formula	symmetry	method	result
orthorhombic FeS (iron monosulfide)	Cmme, #67	r2SCAN+rVV10	mean Bader charge (Fe) 0.90 e; mean Bader charge (S) -0.90 e
tetragonal magnesium cobalt vanadium oxide (Mg6CoVO8)	P4/mmm, #123	r2SCAN+U	mean Bader charge (Mg) 1.75 e; mean Bader charge (Co) 1.31 e; mean Bader charge (V) 1.46 e; mean Bader charge (O) -1.66 e
trigonal potassium neptunium tin chloride (KNpSnCl6)	P-31c, #163	r2SCAN+U	mean Bader charge (K) 0.89 e; mean Bader charge (Np) 2.11 e; mean Bader charge (Sn) 1.37 e; mean Bader charge (Cl) -0.73 e
monoclinic ZrHg3Se2Br6	P2_1/c, #14	r2SCAN+rVV10	mean Bader charge (Hg) 0.54 e; mean Bader charge (Zr) 2.27 e; mean Bader charge (Se) -0.15 e; mean Bader charge (Br) -0.60 e
trigonal titanium vanadium arsenide (TiVAs2)	P-3m1, #164	r²SCAN	mean Bader charge (Ti) 1.48 e; mean Bader charge (V) 1.15 e; mean Bader charge (As) -1.31 e
monoclinic LaZn3Ga3 intermetallic	P2_1/m, #11	r²SCAN	mean Bader charge (La) 1.44 e; mean Bader charge (Zn) -0.12 e; mean Bader charge (Ga) -0.36 e
rhombohedral Ni3MnCr2P6O24	R3, #146	r2SCAN+U	mean Bader charge (Ni) 1.52 e; mean Bader charge (Mn) 2.11 e; mean Bader charge (Cr) 2.01 e; mean Bader charge (P) 3.89 e; mean Bader charge (O) -1.42 e
tetragonal Hf2TaNi9 intermetallic	P4/mmm, #123	r²SCAN	mean Bader charge (Hf) 1.63 e; mean Bader charge (Ta) 1.35 e; mean Bader charge (Ni) -0.51 e
tetragonal uranium plutonium sulfide (UPu4S10)	I4/m, #87	r²SCAN	mean Bader charge (U) 2.20 e; mean Bader charge (Pu) 1.97 e; mean Bader charge (S) -1.01 e
monoclinic LaAs2P	Pm, #6	r²SCAN	mean Bader charge (La) 1.68 e; mean Bader charge (As) -0.32 e; mean Bader charge (P) -1.03 e
YCuGa6	P4/mmm	r²SCAN	mean Bader charge (Y) 1.67 e; mean Bader charge (Cu) -0.38 e; mean Bader charge (Ga) -0.21 e
triclinic ordered ReTe1.5S0.5	P-1, #2	r2SCAN+rVV10	mean Bader charge (Re) 0.49 e; mean Bader charge (Te) -0.11 e; mean Bader charge (S) -0.64 e
monoclinic CuTlPS3	P2_1/c, #14	r²SCAN	mean Bader charge (Tl) 0.66 e; mean Bader charge (Cu) 0.47 e; mean Bader charge (P) 1.18 e; mean Bader charge (S) -0.77 e
rhombohedral iridium germanide (Ir2Ge3)	R-3c, #167	r²SCAN	mean Bader charge (Ir) -0.81 e; mean Bader charge (Ge) 0.54 e
NiPtO4	I41md	r2SCAN+U	mean Bader charge (Ni) 1.50 e; mean Bader charge (Pt) 1.91 e; mean Bader charge (O) -0.85 e
monoclinic YMn9Fe3 intermetallic	C2/m, #12	r²SCAN	mean Bader charge (Y) 1.64 e; mean Bader charge (Mn) 0.01 e; mean Bader charge (Fe) -0.56 e
AmBO3	Pnma	r²SCAN	mean Bader charge (Am) 2.19 e; mean Bader charge (B) 2.39 e; mean Bader charge (O) -1.53 e
monoclinic tin iridium telluride (SnIrTe)	P2_1/c, #14	r²SCAN	mean Bader charge (Sn) 0.77 e; mean Bader charge (Ir) -0.74 e; mean Bader charge (Te) -0.02 e
C5H9NO2	P212121	r2SCAN+rVV10	mean Bader charge (C) 0.49 e; mean Bader charge (H) 0.14 e; mean Bader charge (O) -1.19 e; mean Bader charge (N) -1.37 e
monoclinic Ni3OF5	P2/m, #10	r2SCAN+U	mean Bader charge (Ni) 1.51 e; mean Bader charge (O) -0.77 e; mean Bader charge (F) -0.75 e
Sc4RhCu3	Pmmm	r²SCAN	mean Bader charge (Sc) 1.52 e; mean Bader charge (Rh) -1.87 e; mean Bader charge (Cu) -1.40 e
monoclinic uranium neptunium plutonium nitride (U3Np2PuN6)	C2/m, #12	r²SCAN	mean Bader charge (U) 1.88 e; mean Bader charge (Np) 1.63 e; mean Bader charge (Pu) 1.47 e; mean Bader charge (N) -1.73 e
EuOBr	P4/nmm	r2SCAN+rVV10	mean Bader charge (Eu) 2.02 e; mean Bader charge (O) -1.28 e; mean Bader charge (Br) -0.74 e
Na2Au2Si	C2/c	r²SCAN	mean Bader charge (Na) 0.82 e; mean Bader charge (Au) -0.98 e; mean Bader charge (Si) 0.33 e